DFT results

Task: estimate the EAM (force field) result for Zr2Ta (P3m1).
Answer: shear modulus (VRH average) 41.81 GPa, Hill-averaged Young's modulus 113.3 GPa, C11 205.6 GPa, C12 105.3 GPa, C13 84.15 GPa and C33 213.6 GPa

Q: What does PET-OMAD-S (machine-learned potential) give for half-Heusler SnAuMg (F-43m)?
A: The shear modulus (VRH average) is 30.83 GPa, the Hill-averaged Young's modulus is 80.93 GPa, the C11 is 104.8 GPa, the C12 is 55.64 GPa, the C44 is 35.89 GPa and the Poisson's ratio (Hill) is 0.313.